Within r²SCAN, interstitial Mo in monoclinic HfO2 [P21/c] (remark: the spin is unsure; a lower state may be missing) is found to have a unpaired electrons (charge -1) of 1 and a unpaired electrons (charge -2) of 0.0.
Ag replacing Si in α-quartz silicon dioxide (atoms exchanged with reservoirs of the pure elements) was studied in HSE (remark: not checked against measurements), where its formation energy with Fermi level at valence band top (charge +3) equals 10.21 eV.